{"formula": "rhombohedral ScRhZn3Cd", "sg": "R3m, No. 160", "xc": "HSE12", "calculated energy gap [eV]": 0.42}
{"formula": "hexagonal InBr2I", "sg": "P63/mmc, No. 194", "case": "at the lattice parameters of GaBr2I", "xc": "hybrid DFT (HSE06)", "calculated energy gap [eV]": 1.19}
{"formula": "monoclinic Zn4SSe2Te", "sg": "Cm, No. 8", "xc": "hybrid DFT (HSE06)", "calculated energy gap [eV]": 1.99}
{"formula": "tetragonal Ba2TlSbO6", "sg": "I4/m, No. 87", "case": "at p = 12 GPa", "xc": "hybrid DFT (HSE06)", "calculated energy gap [eV]": 2.18}
{"formula": "trigonal Ta2HfMoP4", "sg": "P3m1, No. 156", "case": "at the lattice parameters of Ta2NbMoP4", "xc": "vdW-DF3-opt1", "calculated energy gap [eV]": 0.00}
{"formula": "monoclinic NbSeS4", "sg": "C2/c, No. 15", "xc": "HSE06+D3(BJ)", "calculated energy gap [eV]": 0.00}
{"formula": "monoclinic BaSrAg2S2Se", "sg": "Cm, No. 8", "case": "at p = 1 GPa", "xc": "hybrid DFT (HSE06)", "calculated energy gap [eV]": 1.89}
{"formula": "tetragonal Sr2MgZnN", "sg": "P4/mmm, No. 123", "xc": "DFT (r2SCAN)", "calculated energy gap [eV]": 0.00}
{"formula": "tetragonal Sr4PbSe5", "sg": "I4/m, No. 87", "xc": "DFT (r2SCAN)", "calculated energy gap [eV]": 2.51}
{"formula": "monoclinic In3AlSbAs3", "sg": "Pm, No. 6", "xc": "hybrid DFT (HSE06)", "calculated energy gap [eV]": 0.53}
{"formula": "tetragonal PdCd2", "sg": "I4/mcm, No. 140", "xc": "DFT-PBEsol", "calculated energy gap [eV]": 0.00}
{"formula": "orthorhombic RbCa2Cl5", "sg": "Immm, No. 71", "case": "+3.6% [010]/[100] shear strain", "xc": "hybrid DFT (HSE06)", "calculated energy gap [eV]": 6.14}
{"formula": "SiO2", "sg": "I-42d", "xc": "hybrid DFT (HSE06)", "calculated energy gap [eV]": 7.72, "measured": "SiO2 (amorphous, fused silica): band gap 8.7 eV"}
{"formula": "Bi2S3", "sg": "R-3c", "xc": "SOGGA", "calculated energy gap [eV]": 0.95, "measured": "Bi2S3 (Pnma): band gap 1.3 eV (298 K)"}
{"formula": "CuAu-ordered AlGaN2", "sg": "P-4m2", "xc": "PBE0", "calculated energy gap [eV]": 4.87}
{"formula": "BeZn4S4Te", "sg": "R3m", "case": "-3.6% uniaxial strain along [11-20]", "xc": "HISS", "calculated energy gap [eV]": 1.24}
{"formula": "MgIrPtZn", "sg": "F-43m", "xc": "N12-SX", "calculated energy gap [eV]": 0.00}
{"formula": "monoclinic SrSiNb2O8", "sg": "C2/m, No. 12", "xc": "DFT (r2SCAN)", "calculated energy gap [eV]": 4.62}
{"formula": "CuInZrSe3", "sg": "P21/m", "xc": "r2SCAN0", "calculated energy gap [eV]": 1.59}
{"formula": "trigonal HfTi4Se10", "sg": "P-3m1, No. 164", "xc": "rVV10", "calculated energy gap [eV]": 0.00}
{"formula": "monoclinic Zn3AsClI2", "sg": "Pm, No. 6", "xc": "Hartree-Fock", "calculated energy gap [eV]": 8.09}
{"formula": "orthorhombic GaAlNAs", "sg": "Pmn21, No. 31", "case": "at the lattice parameters of GaAlNP", "xc": "vdW-DF3-opt2", "calculated energy gap [eV]": 0.00}
{"formula": "trigonal AlSiCN", "sg": "P3m1, No. 156", "case": "(0001) in-plane biaxial strain of +1.2%", "xc": "vdW-DF-cx", "calculated energy gap [eV]": 3.43}
{"formula": "tetragonal Sc3Cu2Al", "sg": "P4/mmm, No. 123", "xc": "r2SCAN-L", "calculated energy gap [eV]": 0.00}
{"formula": "rhombohedral TlCuAgInCl6", "sg": "R3, No. 146", "xc": "mBJ", "calculated energy gap [eV]": 1.80}
{"formula": "tetragonal NaTl2NbSe4", "sg": "I-42m, No. 121", "xc": "PBEsol+DMFT", "calculated energy gap [eV]": 1.88}
{"formula": "rhombohedral AcOH", "sg": "R-3m, No. 166", "xc": "RS-DDH", "calculated energy gap [eV]": 5.13}
{"formula": "tetragonal WIr4Al5", "sg": "P4/mmm, No. 123", "xc": "HSEsol", "calculated energy gap [eV]": 0.00}
{"formula": "monoclinic MgNbVO2F8", "sg": "Cm, No. 8", "case": "[100] axis strained uniaxially by +2.4%", "xc": "rVV10", "calculated energy gap [eV]": 2.61}
{"formula": "monoclinic TlCdFBr2", "sg": "P21/m, No. 11", "case": "(001) in-plane biaxial strain of +1%", "xc": "hybrid DFT (HSE06)", "calculated energy gap [eV]": 4.18}
{"formula": "trigonal Sc2C", "sg": "P-3m1, No. 164", "case": "+1% biaxial strain in (0001), no Poisson relaxation", "xc": "r2SCAN+D3(BJ)-ATM", "calculated energy gap [eV]": 0.00}
{"formula": "GePb3C3Sn", "sg": "Amm2", "xc": "DFT (r2SCAN)", "calculated energy gap [eV]": 0.00}